Computed values

We ran TASK on a tungsten vacancy near the interface of amorphous Al₂O₃ on monolayer WSe₂ (3.2 Å from interface 2 on the monolayer WSe₂ side, 6-fold Se-coordinated site) (remark: one site in one model; includes a wider rearrangement of the stack; the carrier is trapped on other atoms nearby; not converged with the cell's size; a broken-symmetry spin state; the same calculation in HSE06 missed its lab check) and found that its transition level above valence band of monolayer WSe2 (-1/-3) is 1.18 eV.